Q: What does r2SCAN+rVV10 give for trigonal InMg2Sb2 (P-3m1)?
A: The number of electrons in occupied 5s states per In atom is 1.5, the occupied In 5s band center relative to the Fermi level is -4.27 eV, the number of electrons in occupied 5p states per In atom is 1.6, the number of electrons in occupied 5s states per Sb atom is 1.7, the occupied Sb 5s band center relative to the Fermi level is -9.24 eV and the number of electrons in occupied 5p states per Sb atom is 4.3.

Q: What does r²SCAN give for rhombohedral Al2Au4CuSc (R-3m)?
A: The number of electrons in occupied 3p states per Al atom is 2.6 and the occupied Al 3p band center relative to the Fermi level is -4.06 eV.

Task: estimate the r²SCAN result for tetragonal IrSiZr4 (P4/mcc).
Answer: number of electrons in occupied 4d states per Zr atom 3.0, occupied Zr 4d band center relative to the Fermi level -1.66 eV, number of electrons in occupied 5d states per Ir atom 7.9, occupied Ir 5d band center relative to the Fermi level -3.24 eV, number of electrons in occupied 3p states per Si atom 3.0 and occupied Si 3p band center relative to the Fermi level -2.84 eV

Task: estimate the r²SCAN result for monoclinic AuSb2Sc (Cm).
Answer: number of electrons in occupied 5p states per Sb atom 3.5 and occupied Sb 5p band center relative to the Fermi level -2.95 eV